Simulation summary

We ran r²SCAN on AlAsGaIn2N3 (Cm) and found that its electronic DOS in a window of about ±0.2 eV centered on the Fermi energy is 0.108 states/eV per atom.

When C4Nb3Ti (Pm-3m) is calculated with LDA, the electronic DOS in a window of about ±0.2 eV centered on the Fermi energy is 0.325 states/eV per atom.

We ran r²SCAN on GaAl2PBi2 (P3m1) (on the lattice of GaAl2PSb2) and found that its electronic DOS in a window of about ±0.2 eV centered on the Fermi energy is 0.067 states/eV per atom.

When B19 TiAu (Pmma) (+1.5% biaxial strain in the (001) plane, other dimensions held) is calculated with HSE06 (remark: doubtful: the average over energy may be far from the value at the Fermi level itself, and can even change the other way), the electronic DOS in a window of about ±0.2 eV centered on the Fermi energy is 0.509 states/eV per atom.

When Co4FeTi3 (Im-3m) is calculated with LDA, the electronic DOS in a window of about ±0.2 eV centered on the Fermi energy is 1.380 states/eV per atom, the spin polarisation of the electronic states near the Fermi level is -56.74 % and the largest local magnetic moment (spin contribution) is 2.213 Bohr magnetons.

When Al4Cu2Ir (Cmmm) is calculated with LDA, the electronic DOS in a window of about ±0.2 eV centered on the Fermi energy is 0.240 states/eV per atom, the VRH shear modulus G is 92.84 GPa, the modulus of elasticity (Hill average) is 232.3 GPa, the polycrystalline Poisson's ratio ν (Hill average) is 0.251, the longitudinal acoustic velocity (polycrystalline average) is 6.197 km s⁻¹ and the transverse elastic wave velocity in the polycrystal is 3.573 km s⁻¹.

When CuGeHfSi (P4/nmm) is calculated with MS-B86bl, the electronic DOS in a window of about ±0.2 eV centered on the Fermi energy is 0.394 states/eV per atom.

When Ga2OSc6 (Fm-3m) is calculated with LDA (remark: doubtful: the average over energy may be far from the value at the Fermi level itself, and can even change the other way), the electronic DOS in a window of about ±0.2 eV centered on the Fermi energy is 0.937 states/eV per atom.

When GaNiRhSc (F-43m) is calculated with r²SCAN, the electronic DOS in a window of about ±0.2 eV centered on the Fermi energy is 0.730 states/eV per atom, the average electron speed at the Fermi level is 3.919 10⁵ m/s, the polarization-averaged intraband plasma energy is 5.280 eV and the direction-averaged resistivity scaling figure of merit (ρ0λ) is 8.877 10⁻¹⁶ Ω m².

We ran LDA on Mg2Hf3Cu (P4/mmm) and found that its electronic DOS in a window of about ±0.2 eV centered on the Fermi energy is 1.116 states/eV per atom.

We ran OFR2 on V3Zr (Fm-3m) and found that its electronic DOS in a window of about ±0.2 eV centered on the Fermi energy is 1.722 states/eV per atom and its average electron speed at the Fermi level is 3.332 10⁵ m/s.

When CaLaMg2 (Fm-3m) is calculated with r2SCAN+D4, the electronic DOS in a window of about ±0.2 eV centered on the Fermi energy is 0.861 states/eV per atom and the average electron speed at the Fermi level is 3.844 10⁵ m/s.

We ran HSE06 on AlB2Hf4Te (P-6m2) and found that its electronic DOS in a window of about ±0.2 eV centered on the Fermi energy is 0.332 states/eV per atom.

We ran r²SCAN on AlIr2Zn (P4/mmm) and found that its electronic DOS in a window of about ±0.2 eV centered on the Fermi energy is 0.222 states/eV per atom and its average electron speed at the Fermi level is 9.741 10⁵ m/s.

When AgCd2Y3 (P4/mmm) is calculated with r2SCAN+D3(BJ)+SOC, the electronic DOS in a window of about ±0.2 eV centered on the Fermi energy is 0.733 states/eV per atom.

When IrRhTaZn (I-4m2) (+0.75% uniaxial deformation along [001]) is calculated with r²SCAN, the electronic DOS in a window of about ±0.2 eV centered on the Fermi energy is 0.280 states/eV per atom, the average electron speed at the Fermi level is 7.405 10⁵ m/s, the strain energy is 0.574 meV per atom and the σ (uniaxial, tension positive) is 1.326 GPa.